compound; symmetry; functional; result
Ca6Pd5Zn; Immm; r²SCAN; "interband ε2 (3 eV) 4.7; interband ε2 (5 eV) 4.0"
Zr3ZnAl3Ge2; P-62m; r²SCAN; "interband ε2 (0.5 eV) 28; interband ε2 (0.75 eV) 26; interband ε2 (1 eV) 28; interband ε2 (1.25 eV) 27; interband ε2 (1.5 eV) 27; interband ε2 (2 eV) 23"
BaCa2LaAu4; R-3m; r²SCAN; "interband ε2 (3 eV) 6.5; interband ε2 (5 eV) 6.1"
EuCu4As2; R-3m; r²SCAN; "interband ε2 (3 eV) 12; interband ε2 (5 eV) 8.0"
NaPd3H2; Cmmm; r²SCAN; "interband ε2 (3 eV) 8.5; interband ε2 (5 eV) 3.6"
Co3Si; Pmmn; r²SCAN; "interband ε2 (3 eV) 11; interband ε2 (5 eV) 6.4"
Pd6BP; R-3; r²SCAN; "interband ε2 (3 eV) 10; interband ε2 (5 eV) 8.5"
YNiSi; P-6m2; r²SCAN; "interband ε2 (3 eV) 3.7; interband ε2 (5 eV) 7.9"